Simulation summary

Calculations on Ga_Zn in zinc-blende ZnS (1 in 16) with r2SCAN yield a lattice parameter along the a axis of 5.414 Å, a mean dopant-site bond length (CN = 4) of 2.466 Å and a ΔV_atom/V_atom of 1.657 %. With r2SCAN, we obtain for Al_Zn (site 3 of 3) in monoclinic ordered Cd0.25Zn0.75Te [Pm] (8.33% Al) a lattice parameter along the a axis of 7.205 Å, a cell parameter along the b axis of 4.405 Å, a unit-cell parameter c of 7.699 Å, a mean dopant-site bond length (CN = 4) of 2.671 Å and a ΔV_atom/V_atom of 1.238 %. Calculations on tetragonal Hf3TiCN3 [P4mm] with PBE yield a lattice parameter along the a axis of 3.192 Å and a unit-cell parameter c of 9.001 Å. With PBEsol, we obtain for orthorhombic ordered In0.5Ga0.5P [Pmn21] a lattice parameter along the a axis of 3.982 Å, a cell parameter along the b axis of 6.941 Å, a unit-cell parameter c of 6.540 Å, a density ρ of 4.528 g/cm^3, an avg. NN distance rNN of 2.397 Å and a shortest interatomic distance of 2.345 Å.